Computed values

## Hf2ZrS3Se3 [Cm, No. 8], two-dimensional crystal, layer number N = 1
PET-OMAD-S+D3(BJ) (machine-learned potential) results
ΔH_f: -1.35 eV per atom

## Li2Fe2PAs [P4mm], Co substituting for Fe, 1 in 8
GGA-PBE results
electronic DOS in a window of about ±0.4 eV centered on the Fermi energy: 0.447 states/eV per atom
near-E_F spin polarization: -12.14 %
total magnetic moment per cell: 1.034 Bohr magnetons
largest on-site spin moment: 0.560 Bohr magnetons

## Mo3S4Te2 [Cm, No. 8], two-dimensional crystal, 2L
GGA-PBE results
remark: doubtful
electron affinity (EA): 3.38 eV

## LuScS2 [P4/mmm, No. 123]
optB88-vdW results
atomic volume: 18.7 A^3/atom

## Hf2NiCu(0 1 0) surface [Amm2, No. 38], 6.4 Å thick film
optB88-vdW results
remark: doubtful: it includes the strain energy of another functional's geometry
γ_surf: 2.01 J/m2

## SnMoS4 [P-6m2], Ta substituting for Mo, 1 in 4
LDA results
theoretical energy gap between occupied and unoccupied states: 0.000 eV

## tolbachite (cupric chloride), two-dimensional crystal, 2L
PBE+D3(BJ) results
remark: doubtful: the reference from which the result counts may be unsound
cleavage energy: 0.07 J/m2

## α-potassium tetrahydroborate(1 1 0) surface [F-43m, No. 216], 11.9 Å thick film
LDA results
ionisation energy: 6.48 eV